Calculated properties

At the rev-vdW-DF2 level, CH3N(C)CH3 on Ru(0001) shows a minimum bond length from adsorbed-species carbon to surface ruthenium of 2.00 Å, a minimum bond length from adsorbed-species nitrogen to surface ruthenium of 2.32 Å and a d_max(C-N) within the adsorbate of 1.48 Å.